formula	symmetry	case	theory	remark	result
TaNbCuAl3	R3m	+2% uniaxial strain along [1-100]	r2SCAN meta-GGA	without LO-TO splitting	ω_max(Γ) 533 cm⁻¹
monoclinic ZrTe2S6	C2/m	-1% biaxial strain in the (001) plane	rVV10	-	calculated direct band gap 1.099 eV
orthorhombic SrHg2O3	Immm	-	r²SCAN+D4	doubtful: it includes the strain energy of another functional's geometry	enthalpy of formation -1.2 eV/atom
orthorhombic BaAl2Se2Te2	Cccm	-	r2SCAN meta-GGA	-	length of lattice vector a 6.520 Å; b lattice parameter 11.89 Å; c-axis lattice parameter 11.93 Å; volumetric mass density 4.341 g/cc; mean distance to the closest neighbouring atom 2.625 Å; average distance between Al and its 4 nearest neighbours 2.519 Å